Simulation summary

PET-MAD-S 1.6 (machine-learned potential) predicts that La2C2As4ClF [Pm] has a volume of 25.8 Å³/atom.